- HgAg2GeTe3S (P1): PBEsol+D3(BJ) (remark: doubtful: it includes the strain energy of another functional's geometry) energy of mixing from Ag2HgGeTe4 and Ag2HgGeS4 in the I-4 structure 11.16 meV/atom